DFT results

We ran PBEsol+SOC on monoclinic iron manganese sulfide (FeMnS₃) (#11) and found that its computed band-gap energy is 0.00 eV.